Simulation summary

Calculations on a vacant In site complexed with a H interstitial defect in zincblende indium phosphide (F-43m, cubic) (charge -1, spin 1/2, about Cs symmetry, nucleus: In with 4 P at 2.55 to 2.57 Å, 2.56 Å from the atom with the most spin) with r²SCAN on HSE06 geometries (remark: the isotropic part lacks core polarization; in a test radical the isotropic part was over 25% off the all-electron value) yield an A_iso(¹¹⁵In) of -88.4 MHz and a ¹¹⁵In anisotropic HF coupling A_aniso (A∥ = A_iso + 2A_aniso) of -1.57 MHz.

With HSE06 ΔSCF on r²SCAN+rVV10 geometries, we obtain for a surface O atom (bonded to H and Hf, and to Ge of the adsorbate; 0.1 Å below the adsorbate-free surface's top heavy atom; one of 2 alike) beside intact adsorbed GeCl4 on OH-terminated amorphous HfO2 (6.7 OH nm⁻²) (0.84 nm⁻² coverage) (remark: its lab check passed, but had no case like this; one small patch, and a learned potential made the glass; at best metastable, as a reacted form is lower) an O 1s core ionization energy (relative to the vacuum level of the surface with no adsorbate, calibrated using one experimental peak) of 536.70 eV and an O 1s core-level shift with respect to the substrate line of 2.35 eV.

With r2SCAN meta-GGA, we obtain for orthorhombic nickel germanide (Pnma, orthorhombic) (structure type MnP, lattice parameters b < a < c, [100] tensile test under uniaxial stress conditions) a relative change in volume ΔV/V0 under 1% tensile strain of 0.2 %, a relative change in volume ΔV/V0 under 2.5% tensile strain of 0.5 %, a relative change in volume ΔV/V0 under 5% tensile strain of 0.9 %, a relative change in volume ΔV/V0 under 7.5% tensile strain of 1.2 %, a relative change in volume ΔV/V0 under 10% tensile strain of 1.3 % and a relative change in volume ΔV/V0 under 12.5% tensile strain of 1.5 %.

Calculations on a substitutional Hf impurity at the Al site complexed with a H interstitial defect in θ-alumina (ground-state configuration in each charge state) with r2SCAN meta-GGA (remark: the pair may not be bound; not checked against measurements) yield a lowest principal elastic dipole moment at charge +2 and EF = Ev (positive sign: defect expands the lattice) of 14.0 eV, an intermediate principal value of the elastic dipole tensor (positive = expansive) for charge state +2, Fermi level at the VBM of 20.3 eV and a most positive principal value of the elastic dipole tensor for charge state +2, Fermi level pinned at the VBM (positive for an expansive defect) of 20.8 eV.

Calculations on adsorbed HCOOH splitting into adsorbed HCO and OH on Rh(111) predosed with 1.9 (EtCp) per nm² (A = 1.57 nm²) with optB88-vdW//rev-vdW-DF2 (remark: not checked against measurements) yield an energy change of the surface reaction, each species adsorbed on its own of -0.19 eV.

With HSE06 at r²SCAN's lattice, we obtain for As on Si's site next to interstitial N in 4H-SiC (P63mc) (4H polytype, charge +1, C1 symmetry, local vibrational mode: the 2nd highest of 4) a harmonic wavenumber of 1020 cm⁻¹.

Calculations on the mean spectrum of 56 random O atoms in amorphous In-Ga-Zn-O (In:Ga:Zn = 10:1:1) (pristine structure, 1 eV smearing, energy scale set by matching the ZnO peak to experiment) with LAK with a full core hole on r²SCAN geometries (remark: such values missed their lab check; a learned potential made the glass) yield an oxygen K-edge XAS onset (0.25 Mb cross-section threshold) of 531.40 eV, an intensity-weighted mean energy of the O K-edge absorption (528–548 eV) of 538.30 eV, an O K-edge XAS peak position (1st of 2 peaks) of 533.4 eV and a hν at the 2nd of 2 O K-edge absorption maxima of 538.1 eV.

Calculations on a substitutional Si impurity at the B site in cubic boron nitride (F-43m, cubic) (charge 0, spin 1/2, about C3v symmetry, nucleus: N with 3 B at 1.58 Å and 1 Si at 1.69 Å, 1.69 Å from the atom with the most spin) with DD-PBE0 on HSE06 geometries (remark: this charge is never the stable one; the cell is far too small for this state) yield an isotropic hyperfine parameter A_iso of ¹⁴N of 25.1 MHz, a ¹⁴N anisotropic hyperfine constant b (A∥ = a + 2b) of 0.06 MHz, a ¹⁴N quadrupole coupling constant e²qQ/h of -0.65 MHz and an integrated spin magnetization in the atom's Voronoi volume of 0.008 electrons.

With r²SCAN ΔSCF on r²SCAN+rVV10 geometries, we obtain for a surface Zn atom (bonded to 3 O, and to C of the adsorbate; 0.7 Å below the adsorbate-free surface's top heavy atom) beside intact adsorbed Pt(MeCp)Me3 on amorphous InGaZnO4 with 6.9 OH per nm² (coverage 0.86 per nm²) (remark: its lab check passed, but had no case like this; one small patch, and a learned potential made the glass; the surface is metastable, as it has a lower form; partly dissociated, with a bond stretched by over 18%; its calibration, in a metal, may not carry over; a bond of the surface opens) a Zn 2p3/2 core ionization energy (relative to the vacuum level of the surface with no adsorbate, calibrated using one experimental peak) of 1026.38 eV.

Calculations on a C substitutional complexed with a N substitutional in diamond-cubic germanium (Fd-3m, cubic) (at the measured lattice, charge -2, spin 1/2, about C1 symmetry, nucleus: Ge with 3 Ge at 2.49 to 2.53 Å, with the most spin) with r²SCAN on HSE06 geometries (remark: probably depends on the cell's size; the isotropic part lacks core polarization) yield an isotropic ⁷³Ge hyperfine constant of -178 MHz and an anisotropic ⁷³Ge hyperfine coupling constant b (A∥ = a + 2b) of -7.45 MHz.

With harmonic transition-state theory on r²SCAN+rVV10//rev-vdW-DF2, we obtain for the reaction Ru(C6H6)(chd)* → Ru(cyclo[CH2CHCHCHCHCH])(C6H6)* + H* on Ru(0001) precovered with 7.5 CO per nm² (1.59 nm² cell, chd: 1,3-cyclohexadiene) (remark: the same calculation in rev-vdW-DF2 missed its lab check on clean surfaces' barriers; any barrier to entering the layer is left out; may be too fast, as any rise to the separated fragments isn't counted) a base-10 logarithm of the reaction probability per incident gas molecule at 300 °C, if not blocked by the layer of 0.0.

With r2SCAN meta-GGA, we obtain for a substitutional Sc impurity at the Y site in cubic yttrium oxide (Y site type: 6 × O at mean 2.28 Å, spin polarization 0 μB at q = 0 and 1 μB at q = -1) (remark: the host itself traps this carrier about as well; this method missed its lab check) a transition level ε(0/1-) measured from the VBM of 4.63 eV and a transition level ε(0/1-) measured down from the CBM of 0.04 eV.

Calculations on a substitutional P impurity at the As site in luzonite Ga3AlAs4 (chemically ordered alloy) with HSE06 hybrid DFT yield an only stable charge state q of 0.00 e.

Calculations on the reaction Ni(tfac)* + Htfac(g) → Ni(tfac)2* + H* (on O) (tfac = trifluoroacetylacetonate) at a top Ni atom (originally bonded to 5 O) on clean NiO(100) surface (cell area 1.38 nm²) with HSE06-D3(BJ)//r²SCAN+rVV10 (remark: not checked against measurements; crowded by its periodic images) yield a reaction energy of the ligand's uptake of -1.29 eV.

With PBEsol on HSE06 geometries, we obtain for a Bi substitutional in diamond cubic silicon (Fd-3m, cubic) (charge 0, spin 1/2, about Td symmetry, nucleus: Si with 3 Si at 2.33 Å and 1 Bi at 2.63 Å, with the most spin, mean of 4 alike) (remark: the cell is far too small for this state) an integrated spin magnetization in the atom's Voronoi volume of 0.043 electrons.

With r2SCAN meta-GGA, we obtain for a regular Al-O bond near the interface of Al2O3-covered Si(001) (1.8 Å into the amorphous Al2O3 from interface 1, the upper (001) face of Si against Al2O3, total charge 0, reaction: Al-O + H2 → Al-H + H-O) (remark: one path at one site in one model; not checked against measurements) an initial-state energy on the reaction path, measured from the bare neutral site and isolated H2 of 0.13 eV, an energy of the transition state with respect to the neutral site plus free H2 of 1.54 eV and a FS energy referenced to the separated reactants, neutral site and gas-phase H2 of 1.08 eV.